Compound & Space group & Case & Functional & Result \\
\hline
monoclinic Ba$_{2}$Pd$_{6}$SnSb & C2/m, No. 12 & neutral missing palladium atom (site 1 of 2), 30-atom simulation cell & r2SCAN & electronic DOS in a window of about ±0.4 eV centered on the Fermi energy 0.414 states/eV per atom \\
monoclinic Mo$_{3}$SiGe$_{5}$ & C2, No. 5 & - & r2SCAN & median photon energy of the optical transitions 2.233 eV; ΔE$_{mix}$ vs. P6222 MoSi$_{2}$ and P6222 MoGe$_{2}$ 15.49 meV/atom \\